[r2SCAN ΔSCF] low-density non-crystalline InGaZnO4 (mass density 4.75 g/cm³), O atom (neighbours Zn at 2.04 Å (which has 4 O), In at 2.11 Å (5 O), In at 2.15 Å (6 O), In at 2.20 Å (5 O)), defect-free, melt-quenched sample 5 (remark: not checked against measurements; a learned potential made the glass): ΔBE(O 1s) relative to the O mean in the defect-free film = -0.28 eV
[HSE06 ΔSCF on r2SCAN+rVV10 geometries] α-cristobalite SiO2(101) with 4.9 single silanols per nm², O atom (in a molecule with no bond to the surface; bonded to H and S; donating an H bond to O) of intact adsorbed MeSO3H, coverage 0.61 per nm² (remark: not checked against measurements): core-level O 1s binding-energy shift (relative to O bonded to H and S in gaseous MeSO3H) = -1.11 eV